DFT results

ZrIrCu [Cmcm], at 5 GPa by DFT-HSE06 => min. optical phonon freq. at Γ (imag. as negative) 90.98 cm-1
InGaSe$_2$ [P$\bar{1}$, triclinic] by DFT-HSE06 => electron band mass 0.27 m_e